Computed values

Cd2Mg8Se3STe6 in Pm by PET-OMAD-S (machine-learned potential) => bulk elastic modulus 40 GPa
Ni7Ge2Si2 in #156 by rSCAN (remark: doubtful: it includes the strain energy of another functional's geometry) => formation energy per atom -0.32 eV/atom